LAK + Landauer transport predicts that the CsCl-type NiAl(110) / CsCl-type RuAl(110) junction (listed from the bottom up, strained by up to 2.1%, close-packed rows parallel) (remark: the same calculation in r2SCAN missed its lab check on sharp joins of pure metals; an idealized interface) has a specific resistance of 1.40 fΩ m², a mean electron reflection probability (incident from the lower NiAl) of 56.1 %, a mean electron reflection probability (incident from the upper RuAl) of 67.4 % and a Landauer conductance per area of 0.4398 ×10¹⁵ S/m².
LAK + Landauer transport gives the bcc Mo(110) / 4 atomic planes of bcc Ta(110) / fcc Cu(111) junction (listed from the bottom up, matched at 7:7:9 surface cells, strained by up to 3.9%, each crystal's close-packed rows turned from the last one's by 0° then 6°) (remark: the same calculation in r2SCAN missed its lab check on sharp joins of pure metals; an idealized interface) a specific resistance of 2.18 fΩ m², a mean electron reflection probability (incident from the lower Mo) of 70.5 %, a mean electron reflection probability (incident from the upper Cu) of 70.9 % and a Landauer conductance per area of 0.3243 ×10¹⁵ S/m².
LAK + Landauer transport predicts that an asymmetric grain boundary in MnP-type RhSi with boundary planes (1 -2 0) and (-1 -4 2) and a misorientation angle of 67° (remark: the same calculation in r2SCAN missed its lab check on pure metals' clean boundaries) has a specific resistance of 5.28 fΩ m², a mean electron reflection probability (incident from the (1 -2 0) grain) of 64.0 %, a mean electron reflection probability (incident from the (-1 -4 2) grain) of 65.2 % and a Landauer conductance per area of 0.1224 ×10¹⁵ S/m².
PBEsol + Landauer transport predicts that the twin boundary in MoP (WC-type, twin plane (11-23)) (remark: the same calculation in r2SCAN missed its lab check on pure metals' clean boundaries) has a specific resistance of 1.58 fΩ m², a mean electron reflection probability of 53.7 % and a Landauer conductance per area of 0.3404 ×10¹⁵ S/m².
r²SCAN + Landauer transport predicts that the hcp Ru(0001) / W-terminated W5Si3-type W5Si3(110) junction (sequence from the lowest layer up, 16:3 near-coincidence of surface cells, strains within 0.9%, 9° rotation between one crystal's close-packed rows and the next's) (remark: this method missed its lab check on sharp joins of pure metals; an idealized interface; a lower structure may exist) has a specific resistance of 2.26 fΩ m², a mean electron reflection probability (incident from the lower Ru) of 83.6 %, a mean electron reflection probability (incident from the upper W5Si3) of 41.8 % and a Landauer conductance per area of 0.2775 ×10¹⁵ S/m².
PBEsol + Landauer transport gives the sigma-3 asymmetric tilt grain boundary (7 7 -11)/(-5 -5 13) with tilt axis [1-10] in fcc Ir (remark: the same calculation in r2SCAN missed its lab check) a specific resistance of 0.628 fΩ m², a mean electron reflection probability (incident from the (7 7 -11) grain) of 54.8 %, a mean electron reflection probability (incident from the (-5 -5 13) grain) of 56.5 % and a Landauer conductance per area of 0.8870 ×10¹⁵ S/m².
LAK + Landauer transport predicts that the fcc Rh(111) / ~5 Å melt-quenched TiN / fcc Rh(111) junction (lowest-energy of 3 small samples, listed bottom to top, close-packed rows parallel, both leads aligned) (remark: the same calculation in r2SCAN missed its lab check on sharp joins of pure metals; a learned potential made the glass; the film has reacted with the leads) has a specific resistance of 3.54 fΩ m², a mean electron reflection probability of 88.8 % and a Landauer conductance per area of 0.2510 ×10¹⁵ S/m².
PBEsol + Landauer transport gives the fcc Cu(111)/F/fcc Cu(111) junction with 7.5 F atoms per nm² (stack order from bottom to top, close-packed directions parallel, twin-related electrodes) (remark: the same calculation in r2SCAN missed its lab check on sharp joins of pure metals; an idealized interface) a specific resistance of 1.05 fΩ m², a mean electron reflection probability of 54.0 % and a Landauer conductance per area of 0.5123 ×10¹⁵ S/m².
LAK + Landauer transport predicts that the C2/m CuAl(010) / 4 atomic planes of hcp Ru(0001) / C2/m CuAl(010) junction (stack listed bottom to top, 1:11:1 surface unit cells, maximum strain 3.5%, twist between close-packed rows of successive crystals 5° then 5°) (remark: the same calculation in r2SCAN missed its lab check on sharp joins of pure metals; an idealized interface) has a specific resistance of 3.63 fΩ m², a mean electron reflection probability of 69.3 % and a Landauer conductance per area of 0.1910 ×10¹⁵ S/m².
r²SCAN + Landauer transport predicts that the Σ17 (530)[001] symmetric tilt grain boundary in fcc Au (remark: this method missed its lab check) has a specific resistance of 0.167 fΩ m², a mean electron reflection probability of 13.0 % and a Landauer conductance per area of 0.7798 ×10¹⁵ S/m².
LAK + Landauer transport gives hcp Ru asymmetric GB, 48°, (-1 1 0 2)/(-1 1 0 0) (remark: the same calculation in r2SCAN missed its lab check; may not be converged) a specific resistance of 0.570 fΩ m², a mean electron reflection probability (incident from the (-1 1 0 2) grain) of 52.3 %, a mean electron reflection probability (incident from the (-1 1 0 0) grain) of 41.9 % and a Landauer conductance per area of 0.8260 ×10¹⁵ S/m².
PBEsol + spin-orbit coupling + Landauer transport predicts that the asymmetric 61.9° grain boundary (1 -5 5)/(-7 -1 1) (Σ17) in bcc W (remark: the same calculation in r2SCAN missed its lab check; a lower structure may exist) has a specific resistance of 1.83 fΩ m², a mean electron reflection probability (incident from the (1 -5 5) grain) of 57.6 %, a mean electron reflection probability (incident from the (-7 -1 1) grain) of 60.5 % and a Landauer conductance per area of 0.3222 ×10¹⁵ S/m².
LAK + Landauer transport predicts that the Σ5 (001) twist grain boundary in rock-salt TiN (remark: the same calculation in r2SCAN missed its lab check on pure metals' clean boundaries) has a specific resistance of 1.21 fΩ m², a mean electron reflection probability of 57.7 % and a Landauer conductance per area of 0.4772 ×10¹⁵ S/m².
LAK + Landauer transport gives the CsCl-type RuAl(110) / C54 TiSi2(001) junction (listed from the bottom up, matched at 8:5 surface cells, strained by up to 1.1%, each crystal's close-packed rows turned from the last one's by 24°, with a the shortest axis and c the longest) (remark: the same calculation in r2SCAN missed its lab check on sharp joins of pure metals; an idealized interface) a specific resistance of 2.05 fΩ m², a mean electron reflection probability (incident from the lower RuAl) of 78.1 %, a mean electron reflection probability (incident from the upper TiSi2) of 43.8 % and a Landauer conductance per area of 0.2970 ×10¹⁵ S/m².
r²SCAN + Landauer transport gives the asymmetric 61.9° grain boundary (1 -5 5)/(-7 -1 1) (Σ17) in fluorite CoSi2 (remark: this method missed its lab check on pure metals' clean boundaries; may depend on the cell's size; a form of nearly equal energy has another resistance; may not be converged) a specific resistance of 2.97 fΩ m², a mean electron reflection probability (incident from the (1 -5 5) grain) of 70.4 %, a mean electron reflection probability (incident from the (-7 -1 1) grain) of 70.1 % and a Landauer conductance per area of 0.2368 ×10¹⁵ S/m².
r²SCAN + Landauer transport predicts that Mo substituting for Si at the asymmetric 60° grain boundary (-9 3 4)/(-5 -1 20) in C11b MoSi2 (lowest arrangement found, 6.63 antisite atoms per nm²) (remark: this method missed its lab check on pure metals' clean boundaries; a lower structure may exist; sensitive to the cell, as the crystal has few channels) has a specific resistance of 37.1 fΩ m², a mean electron reflection probability (incident from the (-9 3 4) grain) of 81.1 %, a mean electron reflection probability (incident from the (-5 -1 20) grain) of 83.9 % and a Landauer conductance per area of 0.02222 ×10¹⁵ S/m².
PBEsol + spin-orbit coupling + Landauer transport predicts that the Σ51 (117)[1-10] symmetric tilt grain boundary in CsCl-type IrAl (remark: the same calculation in r2SCAN missed its lab check on pure metals' clean boundaries) has a specific resistance of 5.64 fΩ m², a mean electron reflection probability of 64.2 % and a Landauer conductance per area of 0.1137 ×10¹⁵ S/m².
LAK + Landauer transport gives the bcc-Mo(110)/B1-TiN(001)/bcc-Mo(110) trilayer with 4 atomic layers of TiN (stack listed bottom to top, 7:5:7 surface unit cells, maximum strain 2.6%, twist between close-packed rows of successive crystals 9° then 9°) (remark: the same calculation in r2SCAN missed its lab check on sharp joins of pure metals; an idealized interface) a specific resistance of 1.78 fΩ m², a mean electron reflection probability of 67.7 % and a Landauer conductance per area of 0.3795 ×10¹⁵ S/m².
LAK + Landauer transport predicts that the Σ3 (441)/(225)[1-10] ATGB in CsCl-type RuAl (remark: the same calculation in r2SCAN missed its lab check on pure metals' clean boundaries) has a specific resistance of 1.58 fΩ m², a mean electron reflection probability (incident from the (441) grain) of 68.3 %, a mean electron reflection probability (incident from the (225) grain) of 67.9 % and a Landauer conductance per area of 0.4319 ×10¹⁵ S/m².
r²SCAN + Landauer transport predicts that the C11b WSi2(110) / about 10 Å of melt-quenched TiN / C11b WSi2(110) junction (small samples, N = 3, lowest-energy one taken, film stack named from the bottom layer upward, close-packed directions parallel) (remark: this method missed its lab check on sharp joins of pure metals; a learned potential made the glass; sensitive to the cell, as the crystal has few channels) has a specific resistance of 14.3 fΩ m², a mean electron reflection probability of 65.4 % and a Landauer conductance per area of 0.04567 ×10¹⁵ S/m².
PBEsol + Landauer transport gives 6.9 N atoms/nm² at the interface between CsCl-type NiAl(110) and CsCl-type NiAl(110) (lower layer first, close-packed rows parallel) (remark: the same calculation in r2SCAN missed its lab check on sharp joins of pure metals; an idealized interface; a lower structure may exist) a specific resistance of 1.20 fΩ m², a mean electron reflection probability of 55.3 % and a Landauer conductance per area of 0.4605 ×10¹⁵ S/m².
PBEsol + Landauer transport predicts that the Ir2Si-terminated MnP-type IrSi(101) / 7.3 Cl atoms per nm² / Ir2Si-terminated MnP-type IrSi(101) junction (stack order from bottom to top, close-packed directions parallel, twin-related electrodes) (remark: the same calculation in r2SCAN missed its lab check on sharp joins of pure metals; an idealized interface; may not be converged) has a specific resistance of 8.39 fΩ m², a mean electron reflection probability of 68.4 % and a Landauer conductance per area of 0.08142 ×10¹⁵ S/m².
PBEsol + Landauer transport gives the Σ13 (001) twist grain boundary in fcc Al (remark: the same calculation in r2SCAN missed its lab check) a specific resistance of 0.186 fΩ m², a mean electron reflection probability of 22.3 % and a Landauer conductance per area of 1.197 ×10¹⁵ S/m².
LAK + Landauer transport predicts that the FCC Rh (111)/BCC Mo (110) (7 atomic layers)/FCC Rh (111) stack (bottom/middle/top, surface cell ratio 6:5:6, ε_max = 3%, in-plane rotation of close-packed rows between adjacent crystals 19° (lower interface), 19° (upper interface), twin-related leads) (remark: the same calculation in r2SCAN missed its lab check on sharp joins of pure metals; an idealized interface) has a specific resistance of 2.01 fΩ m², a mean electron reflection probability of 81.9 % and a Landauer conductance per area of 0.4085 ×10¹⁵ S/m².